Simulation summary

Calculations on ordered Cd0.25Zn0.25Hg0.5Te (P-42m) (uniaxial [001] strain of +1%) with DFT (PBEsol) yield an a-axis lattice constant of 6.381 Å, a lattice constant c of 6.465 Å, a density ρ of 6.871 g/cc, a mean distance to the closest neighbouring atom of 2.716 Å, a distance from cadmium to the closest atom in its first coordination shell of 2.810 Å and a longest Cd–neighbour distance in the first coordination sphere of 2.810 Å.
With DFT (r2SCAN), we obtain for ordered Hf0.5Zr0.5O2 (Pc) (under biaxial strain of -1.5% in the (001) plane) an a-axis lattice constant of 4.968 Å, a unit-cell parameter b of 5.174 Å, a lattice constant c of 5.118 Å, a density ρ of 8.425 g/cc, a mean distance to the closest neighbouring atom of 2.050 Å and a distance from oxygen to the closest atom in its first coordination shell of 2.011 Å.
With DFT (PBEsol), we obtain for Ru3Ir2Co (P-3m1) (uniaxial [0001] strain of +1.5%) an a-axis lattice constant of 2.654 Å, a lattice constant c of 13.09 Å, a density ρ of 15.52 g/cc, a mean distance to the closest neighbouring atom of 2.619 Å, a distance from cobalt to the closest atom in its first coordination shell of 2.585 Å and a longest Co–neighbour distance in the first coordination sphere of 2.654 Å.
With DFT (PBE), we obtain for Ag5HgSbO6 (P-31c) an a-axis lattice constant of 6.023 Å, a lattice constant c of 12.48 Å, a density ρ of 8.116 g/cc and a mean distance to the closest neighbouring atom of 2.131 Å.
Calculations on SrZrPd4Ga4 (P4mm) with DFT (PBE) yield an a-axis lattice constant of 4.184 Å, a lattice constant c of 10.80 Å, a density ρ of 7.762 g/cc, a mean distance to the closest neighbouring atom of 2.626 Å, a distance from strontium to the closest atom in its first coordination shell of 3.223 Å and a longest Sr–neighbour distance in the first coordination sphere of 3.527 Å.
Calculations on a two-dimensional (2D) nanosheet of Hg6Si2O7 with DFT (PBE) yield an a-axis lattice constant of 5.743 Å, a unit-cell parameter b of 9.775 Å, a mean distance to the closest neighbouring atom of 1.833 Å, a vertical distance between the top and bottom atoms of 4.406 Å, a distance from mercury to the closest atom in its first coordination shell of 2.105 Å and a longest Hg–neighbour distance in the first coordination sphere of 2.122 Å.
Calculations on ZnS (zinc sulfide) (P3m1) (under biaxial strain of -2.4% in the (0001) plane) with DFT (PBE) yield an a-axis lattice constant of 3.758 Å, a lattice constant c of 51.06 Å, a density ρ of 4.146 g/cc, a mean distance to the closest neighbouring atom of 2.328 Å, a distance from sulfur to the closest atom in its first coordination shell of 2.327 Å and a longest S–neighbour distance in the first coordination sphere of 2.352 Å. Measurements on unstrained ZnS (phase not stated) find a density of 4100 kg/m³ (Ag-activated scintillator).
Calculations on Cd3S2Se (I-4m2) with DFT (PBEsol) yield an a-axis lattice constant of 4.189 Å, a lattice constant c of 17.73 Å, a density ρ of 5.127 g/cc and a mean distance to the closest neighbouring atom of 2.549 Å.
Calculations on ordered Hf0.5Zr0.5 (P-6m2) (under biaxial strain of -3% in the (0001) plane) with DFT (r2SCAN) yield an a-axis lattice constant of 3.121 Å, a lattice constant c of 5.205 Å, a density ρ of 10.20 g/cc, a mean distance to the closest neighbouring atom of 3.121 Å, a distance from zirconium to the closest atom in its first coordination shell of 3.121 Å and a longest Zr–neighbour distance in the first coordination sphere of 3.165 Å.
Calculations on Au5Ag (P2/m) (+2.4% biaxial strain in the (001) plane) with DFT (PBE) yield an a-axis lattice constant of 5.185 Å, a unit-cell parameter b of 3.030 Å, a lattice constant c of 6.967 Å, a density ρ of 16.58 g/cc, a mean distance to the closest neighbouring atom of 2.885 Å and a distance from silver to the closest atom in its first coordination shell of 2.881 Å.
With DFT (PBE), we obtain for ordered In0.5Ga0.5P0.5As0.5 (Pmm2) an a-axis lattice constant of 4.111 Å, a unit-cell parameter b of 4.138 Å, a lattice constant c of 5.880 Å, a density ρ of 4.821 g/cc, a mean distance to the closest neighbouring atom of 2.486 Å and a distance from indium to the closest atom in its first coordination shell of 2.572 Å.
With DFT (r2SCAN), we obtain for ordered Ag2Se0.5Te0.5 (Pc) (at 1 GPa) an a-axis lattice constant of 7.807 Å, a unit-cell parameter b of 4.402 Å, a lattice constant c of 8.913 Å, a density ρ of 8.237 g/cc, a mean distance to the closest neighbouring atom of 2.756 Å and a distance from tellurium to the closest atom in its first coordination shell of 2.768 Å.
With DFT (PBE), we obtain for Nd2Ni9B6 (P6/mmm) an a-axis lattice constant of 5.252 Å and a lattice constant c of 8.312 Å.
With PBE+U, we obtain for EuSr2AlBi3 (Cmce) an a-axis lattice constant of 20.98 Å, a unit-cell parameter b of 7.075 Å and a lattice constant c of 13.88 Å.
Calculations on Pb2ZrTiO6 (I4mm) with DFT (PBE) yield an a-axis lattice constant of 5.701 Å, a density ρ of 7.663 g/cc and a mean distance to the closest neighbouring atom of 2.053 Å.
Calculations on PrFe6In6 (Immm) with DFT (PBE) yield an a-axis lattice constant of 5.341 Å, a unit-cell parameter b of 9.259 Å and a lattice constant c of 9.381 Å.
With DFT (PBEsol), we obtain for NaLaFeTaO6 (F-43m) an a-axis lattice constant of 7.678 Å, a density ρ of 7.261 g/cc and a mean distance to the closest neighbouring atom of 2.053 Å.
With DFT (PBEsol), we obtain for ordered PbHf0.5Ti0.5O3 (P4/mmm) an a-axis lattice constant of 4.035 Å, a lattice constant c of 7.985 Å, a density ρ of 9.410 g/cc, a mean distance to the closest neighbouring atom of 2.137 Å, a distance from lead to the closest atom in its first coordination shell of 2.772 Å and a longest Pb–neighbour distance in the first coordination sphere of 2.906 Å.
With PBE+D3(BJ), we obtain for Ga8Te3Se3S2 (Cm) (+1.5% uniaxial strain along [010]) an a-axis lattice constant of 32.95 Å, a unit-cell parameter b of 3.916 Å, a lattice constant c of 6.617 Å, a density ρ of 4.902 g/cc, a mean distance to the closest neighbouring atom of 2.474 Å and a distance from tellurium to the closest atom in its first coordination shell of 2.639 Å.
Calculations on γ-silicon nitride with DFT (PBE) yield an a-axis lattice constant of 7.810 Å, a density ρ of 3.912 g/cc, a mean distance to the closest neighbouring atom of 1.822 Å, a distance from nitrogen to the closest atom in its first coordination shell of 1.792 Å and a longest N–neighbour distance in the first coordination sphere of 1.896 Å. In experiments on it, a = 7.738 Å (spinel-type high-pressure modification) and the density is 4.012 g/cm³ (γ (cubic spinel), polycrystal).
Calculations on Ga4Al2N3P3 (P3m1) with DFT (PBEsol) yield an a-axis lattice constant of 3.480 Å, a lattice constant c of 17.31 Å, a density ρ of 4.279 g/cc, a mean distance to the closest neighbouring atom of 2.062 Å, a distance from aluminum to the closest atom in its first coordination shell of 1.887 Å and a longest Al–neighbour distance in the first coordination sphere of 2.064 Å.
With PBE+U, we obtain for defect pyrochlore RbNiCrF6 (Imma) an a-axis lattice constant of 7.291 Å, a unit-cell parameter b of 7.383 Å and a lattice constant c of 10.42 Å.
Calculations on Y2HfGeO7 (Cm) (uniaxial [010] strain of +0.8%) with DFT (PBEsol) yield an a-axis lattice constant of 6.844 Å, a unit-cell parameter b of 9.333 Å, a lattice constant c of 5.259 Å, a density ρ of 5.458 g/cc, a mean distance to the closest neighbouring atom of 1.908 Å and a distance from germanium to the closest atom in its first coordination shell of 1.748 Å.
With DFT (PBE), we obtain for awaruite (Ni3Fe) an a-axis lattice constant of 3.543 Å, a density ρ of 8.656 g/cc and a mean distance to the closest neighbouring atom of 2.506 Å. In the lab, it shows a = 3.55 Å (cP4).
With r²SCAN+D3(BJ), we obtain for CdI2-type magnesium iodide (P-3m1) an a-axis lattice constant of 4.154 Å, a lattice constant c of 6.903 Å, a density ρ of 4.477 g/cc, a mean distance to the closest neighbouring atom of 2.921 Å, a distance from magnesium to the closest atom in its first coordination shell of 2.921 Å and a longest Mg–neighbour distance in the first coordination sphere of 2.921 Å. In experiments on MgI2 (P-3m1), a = 4.148, c = 6.894 Å (hexagonal) and the density is 4.43 g/cm³ (298 K).
Calculations on RuNi2Cu2 (C2/m) with DFT (PBEsol) yield an a-axis lattice constant of 7.950 Å, a unit-cell parameter b of 3.547 Å, a lattice constant c of 5.660 Å, a density ρ of 10.01 g/cc, a mean distance to the closest neighbouring atom of 2.491 Å and a lattice angle β of the conventional cell of 134.1 °.
Calculations on galena (PbS) (Fm-3m) with DFT (PBEsol) yield an a-axis lattice constant of 5.901 Å, a density ρ of 7.736 g/cc and a mean distance to the closest neighbouring atom of 2.950 Å. Measurements on it find a = 5.929 Å (cubic) and a density of 7.5 g/cm³ (300 K).
Calculations on FeNiB (Ima2) (uniaxial [010] strain of +1.2%) with DFT (PBEsol) yield an a-axis lattice constant of 4.172 Å, a unit-cell parameter b of 5.047 Å, a lattice constant c of 4.939 Å, a density ρ of 8.005 g/cc, a mean distance to the closest neighbouring atom of 2.110 Å and a distance from iron to the closest atom in its first coordination shell of 2.128 Å.
With DFT (PBEsol), we obtain for RbH8InN4 (P4/n) (under biaxial strain of -0.75% in the (001) plane) an a-axis lattice constant of 7.534 Å, a lattice constant c of 5.453 Å, a density ρ of 2.837 g/cc, a mean distance to the closest neighbouring atom of 1.244 Å, a distance from hydrogen to the closest atom in its first coordination shell of 1.028 Å and a longest H–neighbour distance in the first coordination sphere of 1.030 Å.
Calculations on NaYMnO4 (Pbcm) with PBE+U yield an a-axis lattice constant of 12.24 Å, a unit-cell parameter b of 5.339 Å and a lattice constant c of 5.235 Å.
Calculations on NaVS2 (C2/m) (under biaxial strain of +3% in the (001) plane) with DFT (PBEsol) yield an a-axis lattice constant of 6.157 Å, a unit-cell parameter b of 3.531 Å, a lattice constant c of 6.812 Å, a density ρ of 3.248 g/cc, a mean distance to the closest neighbouring atom of 2.525 Å and a distance from sulfur to the closest atom in its first coordination shell of 2.431 Å.
With DFT (PBEsol), we obtain for In2AlN3 (P-3m1) an a-axis lattice constant of 3.147 Å, a lattice constant c of 7.794 Å, a density ρ of 7.419 g/cc and a mean distance to the closest neighbouring atom of 2.201 Å.